DFT results

r2SCAN meta-GGA predicts that Pd₃InSnS₂ (#166) has a resistivity ρ at 300 K of 51.3 μΩ cm.
r2SCAN meta-GGA gives HfIr₂Zn (#225) a resistivity ρ at 300 K of 8.4 μΩ cm.
r2SCAN meta-GGA gives Li₅MgSi₂ (#115) a resistivity ρ at 300 K of 16.3 μΩ cm.
GGA-PBEsol gives Nb2MoAu2 (I4/mmm) a resistivity ρ at 300 K of 30.8 μΩ cm.
r2SCAN meta-GGA gives KSrPd₃Au (#160) a resistivity ρ at 300 K of 27.4 μΩ cm.
r2SCAN meta-GGA predicts that PdAlO₂ (#166) has a resistivity ρ at 300 K of 4.2 μΩ cm.
r2SCAN meta-GGA gives YHg (#221) a resistivity ρ at 300 K of 31.9 μΩ cm.
GGA-PBEsol gives Ba₂Cu₂I (#187) a resistivity ρ at 300 K of 56.2 μΩ cm.
r2SCAN meta-GGA predicts that MoTcP₂ (#187) has a resistivity ρ at 300 K of 22.7 μΩ cm.
GGA-PBEsol gives YSnSi (#63) a resistivity ρ at 300 K of 15.5 μΩ cm.
GGA-PBEsol predicts that Zr₂TlC (#194) has a resistivity ρ at 300 K of 14.0 μΩ cm.
r2SCAN meta-GGA gives YCuGa₃ (#107) a resistivity ρ at 300 K of 18.2 μΩ cm.